Simulation summary

According to PBEsol+SOC, MgBeSnPbAs₄ in I4̄ (remark: doubtful: it includes the strain energy of another functional's geometry) has a formation energy referenced to the I4̄ phases of MgBeSn₂As₄ and MgBePb₂As₄ of 5.382 meV per atom.